Simulation summary

## MgHgBi [F4̄3m]
DFT-PBEsol results
V/N: 28 Å^3/atom

## demicheleite-(I) (BiSI), +3% [010] uniaxial strain
PET-OMAD-S+D3(BJ) (machine-learned potential) results
strain energy: 2.318 meV per atom
uniaxial stress (+ tensile, − compressive): 0.881 GPa

## Li₆PAs [P6̄m2], biaxial ε∥ = +1.5%, (101̄0) plane
optB86b-vdW results
computed band gap Eg: 0.6 eV

## W₂S₃Se, nanosheet, strained +1% along both in-plane axes
GFN1-xTB (tight binding) results
strain energy: 2.485 meV per atom
average in-plane stress (tensile positive): 1.297 N/m

## La₂NiO₄ [I4/mmm], under 2 GPa pressure
DFT-PBE results
unit-cell parameter a: 3.965 Å
c-axis lattice parameter: 12.71 Å
ρ: 6.657 g/cm³
nearest-neighbor distance averaged over all atoms: 2.200 Å
mean bond length between the Ni site and its 4 nearest neighbours: 1.983 Å
observed: La2NiO4 (Fmmm) at ambient pressure: density 7.02 g/cm³ (powder, 298 K, from literature cell parameters, X-ray density); La2NiO4 (K2NiF4 type, I4/mmm) at ambient pressure: a = 3.862, c = 12.667 Å

## YBi2O4Cl [P4/mmm], +0.75% biaxial strain in the (110) plane
DFT-PBEsol results
low-frequency dielectric constant: 26

## BaMn₄O₈ [I4/m]
PBE+U results
ΔHf: -2.1 eV/atom

## Sr₂Cu₂SiGe [Pmm2]
vdW-DF2 results
computed band gap Eg: 0.0 eV

## rock-salt HfN [Fm3̄m]
SCAN results
C44: 125.4 GPa
Hill-averaged Poisson ratio: 0.258
longitudinal wave velocity of the polycrystalline aggregate: 6.058 km/s
polycrystalline transverse sound velocity: 3.459 km/s
elastic Debye temperature θD: 509.0 K
observed: C44 150 GPa (rock salt), Poisson's ratio 0.25 (cubic), Debye temperature 421 K (B1, calorimetric, computed per mole of metal atoms, not per mole of all atoms, low-temperature specific heat)

## Ta2WMoS8 [Pmm2]
r2SCAN+rVV10 results
DOS within ~0.4 eV of EF: 0.374 states/eV per atom

## Ge₂Sb₂S₂Te₃ [Cm], under 6 GPa pressure
DFT-PBE results
V/N: 25 Å^3/atom

## Ga2CS [R-3m]
RPBE results
remark: doubtful: it includes the strain energy of another functional's geometry
ΔHf: 0.4 eV/atom